PBEsol on r2SCAN+rVV10 geometries gives a shorted capacitor of polar (Pca21) Hf0.5Zr0.5O2 (001) between Mo(110) electrodes (8 cation planes thick, ordered alloy, bcc Mo strained to fit the film, abrupt single-domain model, polarization counted from cubic fluorite, with Al in place of all the outermost cations and 1/2 O removed for each outermost cation at its top interface, polarized away from the top interface) (remark: the same calculation in HSE06 missed its lab check) a Φ$_{n}$ (P pointing away from the interface) of 2.41 eV, a conduction-band offset from the electrode Fermi level (P toward the interface) of 1.22 eV, a hole Schottky barrier height with polarization pointing away from the interface of 1.63 eV and a hole barrier Φ$_{h}$ at the interface with positive bound polarization charge of 2.82 eV.

LAK on r2SCAN geometries gives an O atom (bonded to 1 In and 3 Zn at 1.98 to 2.10 Å) in amorphous multicomponent oxide with In, Ga and Zn cations in a mole ratio of 1:1:2 (defect-free, quenched sample 2) (remark: such values missed their lab check; a learned potential made the glass) a C_Q(¹⁷O) of 3.77 MHz.

RPBE gives TiBaO$_{3}$ (P4mm) (tetragonal perovskite structure, in tension along [110], other stresses relaxed) (remark: in r2SCAN the structure is unstable, or nearly so, even before it's strained) a true tensile stress at 1% strain of 1.74 GPa, a true tensile stress at 2.5% strain of 4.53 GPa, a true tensile stress at 5% strain of 9.17 GPa, a true tensile stress at 7.5% strain of 13.5 GPa, a true tensile stress at 10% strain of 17.5 GPa and a true tensile stress at 12.5% strain of 21.2 GPa.

rev-vdW-DF2 gives pseudomorphic Cu on V(100) (remark: the same calculation in r2SCAN+rVV10 missed its lab check on wetting) a film growth energy per atom for ML 1 with unstrained bulk metal as the reference (negative sign = wetting) of -0.24 eV, a film growth energy per atom for monolayer 2, referenced to the relaxed bulk metal of -0.09 eV, a film growth energy per atom for monolayer 3, referenced to the relaxed bulk metal of 0.07 eV, a γ(1 ML/substrate) − γ(bare substrate), with μ$_{metal}$ = E$_{bulk}$ of -0.44 J m-2, a mean adatom binding energy in the first ML, gas-phase atom reference (positive = bound) of 3.84 eV and an energy per atom to bury the first monolayer beneath the top substrate layer of 0.99 eV.

r2SCAN ΔSCF predicts that an O atom (neighbours Ga at 1.82 Å (which has 4 O), In at 2.02 Å (5 O), Zn at 2.05 Å (4 O); 2.55 Å from the defect) at interstitial H (charge -1; as H on metal; nearest metals Zn at 1.7 Å, In at 2.0 Å, Zn at 2.1 Å, Ga at 2.7 Å and Ga at 3.4 Å) in amorphous InGaZnO$_{4}$ quenched at 270 K/ps (remark: not checked against measurements; a learned potential made the glass; usually not the lowest form at this charge; without the cell's charged background, about 0.2 eV higher per unit of positive charge) has an O 1s chemical shift in binding energy, referenced to the average of all O sites in the defect-free film of -0.08 eV.

r2SCAN+rVV10 predicts that substitutional Ga_Zr defect at the (010) 180° domain wall of Pca2_1 ZrO$_{2}$ (with the tetragonal pattern reversed and the polar layers in register, which is locally Pbca, charge -1, defect at (0, 0, 0) of the non-polar parent's cell, one defect per 54 Å² of wall) (remark: not checked against measurements; uncorrected for its images' field, which can attract the wall) has an E$_{b}$ to the domain wall (positive if attractive) of 0.001 eV and an abs(E$_{domain}$ 1 − E$_{domain}$ 2) of the defect of 0.001 eV.

LAK gives CdPdLa (P$\bar{6}$2m) (r2SCAN structure) a G/A (ballistic) across (0001) of 0.509 ×10¹⁵ S/m², a G/A (ballistic) across (10$\bar{1}$0) of 0.325 ×10¹⁵ S/m², a G/A (ballistic) across (11$\bar{2}$0) of 0.325 ×10¹⁵ S/m² and a G/A (ballistic) across (10$\bar{1}$1) of 0.485 ×10¹⁵ S/m².

RPBE on rescaled rev-vdW-DF2 geometries predicts that W in place of one Si atom 0.6 Å below the Ni-terminated δ-Ni2Si(100) surface (axes b < a < c) (remark: the same calculation in rev-vdW-DF2 missed its lab check on pure metals; the clean slab may be magnetic) has a ΔE$_{sub}$ (W from W(s), Si to Si(s)) of 2.58 eV.

rev-vdW-DF2 predicts that atomic carbon adsorbed as a layer on Si/Ti-terminated Ti$_{5}$Si$_{3}$(0001) (1.44 nm² cell) (remark: not checked against measurements; the program warned about an electronic state) has an average formation energy per adsorbate at a coverage of 0.7 nm⁻², relative to gas-phase CH$_{4}$ and H$_{2}$ of -1.43 eV.

HSE06-D3(BJ)//r2SCAN+rVV10 gives tricarbonyl(trimethylenemethane)ruthenium adsorbed on a full inhibitor layer of butylphosphonic acid (bound by BuPO3H2 + OH* → PC4H10O3* + H2O; 4.5 per nm²) on hydroxylated m-ZrO$_{2}$($\bar{1}$11) with 4.5 × 10¹⁴ bridging OH/cm² (1.33 nm² cell) (remark: not checked against measurements; the reference layer relaxed to a lower form) a ΔE$_{ads}$ for the molecularly adsorbed state (negative = stable) of -0.59 eV.

B2GP-PLYP-D3(BJ)//ωB97X-D3(BJ) predicts that the gas-phase ion-pair formation e⁻ + WCl5(SMe) → WCl4(SMe)⁺ + Cl⁻ + e⁻ (remark: not checked against measurements) has an E$_{th}$ (thermochemical, 0 K) of 6.60 eV.

r2SCAN-D4//ωB97X-D3(BJ) predicts that the fragmentation of gaseous TaCl(NH$_{2}$) into TaCl and NH$_{2}$⁻ upon electron capture (remark: not checked against measurements; a ground state's spin is unsure) has an E$_{th}$ (thermochemical, 0 K) of 4.26 eV.

r2SCAN+rVV10 gives P21/c Hf$_{0.5}$Zr$_{0.5}$O$_{2}$ with 3.12% of the cations replaced by Sr, charge-balanced by O vacancies at 1.56% site concentration (clamped to the polar phase's (111) plane at +3% biaxial strain, in its own lowest orientation, one quasi-random Zr16Hf15SrO63 cell) an effective coordination number around O of 3.3 and an average bond length of O of 2.135 angstrom.

PBEsol on r2SCAN geometries gives an interstitial Ru impurity in hydrogenated silicon carbonitride dielectric (amorphous SiCN:H, [H] = 39 at.%) (charge 0, mean over cells' lowest sites) (remark: not checked against measurements; the glass is a bond-switching model; the glass settled further in some cells) a formation energy in the Ru-rich limit (bulk Ru reference) of 2.00 eV and a solution energy referenced to the isolated Ru atom of -5.77 eV.

DFT-r2SCAN gives substitutional N on an O site with added H near the amorphous HfO$_{2}$/amorphous InGaZn$_{4}$O$_{7}$ interface (0.5 Å into the amorphous InGaZn4O7 from interface 1) (remark: one site in one model; the passivant doesn't stay bonded at the defect; a nearby site is lower; a lower state of another sort isn't counted; includes a wider rearrangement of the stack; its depth differs with its charge; not checked against measurements) a hydrogen binding energy (positive when bound, relative to the free atom) for E$_{F}$ at the top of the valence band of amorphous InGaZn$_{4}$O$_{7}$ of 6.26 eV.

PBEsol on r2SCAN geometries predicts that an extra Al atom in amorphous Ta36Si14N50 (relaxed from the largest voids, mean over sites) (remark: the same calculation in r2SCAN missed its lab check; a learned potential made the glass; the glass settled further at some sites; single hops understate the barrier to diffusion) has an E$_{m}$ of the easiest single hop of 1.37 eV and a saddle-point energy of the lowest-barrier hop relative to bulk Al of 0.59 eV.

DFT-HSE06 gives oxygen vacancy near the GeO$_{2}$/Ge(001) interface (0.8 Å into the Ge from interface 2, at a site bonded to 2 Ge) (remark: one site in one model; one charge is only metastable; not converged with the cell's size; this method missed its lab check; includes rebonding) a vertical CTL (-2 → -1) referenced to the Ge VBM of 0.48 eV, a relaxation energy after the vertical transition from charge -2 to -1 of 0.47 eV and a ΔQ (-1/-2) of 8.3 amu^½ Å.

optB88-vdW//r2SCAN+rVV10 predicts that the reaction [CH3O3S]* + Mo(CO)6 → [CH3O3S]Mo(CO)5* + CO at a full inhibitor layer of methanesulfonic acid (bound by MeSO3H → CH3SO3* + ½ H2; 5.9 per nm²), less one molecule per cell, on Mo(110) (clean surface) (1.54 nm² cell) (remark: not checked against measurements; the reference layer relaxed to a lower form) has a transition-state energy referenced to the reactants at infinite separation of 0.55 eV, an activation energy from the adsorbed state of 1.15 eV, an energy change of reaction from isolated reactants to adsorbed products of 0.15 eV and an energy of the separated products relative to the separated reactants of 0.35 eV.

a collision-limit estimate on CCSD(T)//PBE0-D3(BJ) with Lindemann falloff predicts that the gas-phase reaction Al(CH3CH(CH2)CH3)2(acac) → Al(CH3CH(CH2)CH3)(acac) + CH3CH(CH2)CH3 (acac: acetylacetonate) (remark: not checked against measurements) has a common logarithm of an upper bound to k in s⁻¹ at 300 °C, N$_{2}$ bath gas at 100 Pa of -7.0.

transition-state theory on optB88-vdW//r2SCAN+rVV10 predicts that the reaction Ru(tmm)(CO)3 → Ru(tmm)(CO)2* + CO (Ru(tmm)(CO)3 = tricarbonyl(trimethylenemethane)ruthenium) on wurtzite CoO(0001) with 5.7 bridging OH per nm² (a model of cobalt's native oxide) (1.40 nm² cell, gas at 10 Pa) (remark: r2SCAN+rVV10 missed its lab check on sticking probabilities; a lower path may exist; this method nearly closes the oxide's gap) has a log10 of the site-normalized net reaction rate in s⁻¹ at 150 °C, with competing channels neglected of -8.7, a log10 of the site-normalized net reaction rate in s⁻¹ at 250 °C, with competing channels neglected of -7.2, a log10 of the site-normalized net reaction rate in s⁻¹ at 350 °C, with competing channels neglected of -6.1 and a log10 of the site-normalized net reaction rate in s⁻¹ at 450 °C, with competing channels neglected of -5.3.

scalar-relativistic r2SCAN gives a neutral Co atom interacting with a neutral Te atom in vacuum (lowest electronic state found, the interaction energy over the bare nuclei's repulsion) (remark: not checked against measurements; r2SCAN's free Co atom has a configuration that isn't the lowest in CCSD(T)) a screening function φ(1 Å) of 0.00785, a screening function φ(1.1 Å) of 0.00536, a screening function φ(1.2 Å) of 0.00369, a screening function φ(1.3 Å) of 0.00252, a screening function φ(1.4 Å) of 0.00170 and a screening function φ(1.5 Å) of 0.00107.

LAK + Boltzmann transport with a constant mean free path predicts that Zn$_{17}$Lu$_{2}$ (R$\bar{3}$m) (r2SCAN structure) (remark: the same calculation in r2SCAN missed its lab check; the mean Hall coefficient's sign depends on the scattering that is assumed) has an ordinary Hall effect (OHE) coefficient in a weak a-axis magnetic field at 295 K (negative for electrons) of 1.04 ×10⁻¹⁰ m³/C, a low-field ordinary Hall coefficient R$_{H}$ at 295 K for B ∥ c of 2.83 ×10⁻¹⁰ m³/C and a 295 K ordinary Hall coeff. (low field, avg. over directions, − for electrons, + for holes) of 1.64 ×10⁻¹⁰ m³/C.

ωB97M-V//ωB97X-D3(BJ) gives gaseous ZnMe(OMe2) (name: (dimethyl ether)(methyl)zinc) (remark: not checked against measurements) an adiabatic ionisation energy of 5.15 eV.

DFT-r2SCAN predicts that polar orthorhombic (Pca21) HfO$_{2}$ with Ce on 25% of the cation sites (stress-free, one quasi-random Hf24Ce8O64 cell) (remark: not checked against measurements) has an isotropic aggregate bulk modulus, (K$_{V}$ + K$_{R}$)/2 of 209 GPa and a Hill average of the shear modulus, μ$_{H}$ of 94 GPa.